Task: estimate the SevenNet-0 (machine-learned potential) result for orthorhombic Al3 Ru4 Ta1 [Pmmm, No. 47].
Answer: volume 14 Å³ per atom

Task: estimate the DFT-HSE06 result for hexagonal Ta₂N [P-31m, No. 162].
Answer: volume 13 Å³ per atom

Q: What does DFT-PBEsol give for triclinic Ge4 Ta1 V1 [P-1, No. 2]?
A: The calculated band gap is 0.0 eV.

Task: estimate the GAM result for tetragonal In1 Na2 Nb1 O4 [I-42m, No. 121] (remark: doubtful: it relaxed to a cell whose proportions differ from the given one's by over 8%; without LO-TO splitting).
Answer: highest zone-center phonon frequency 762 cm⁻¹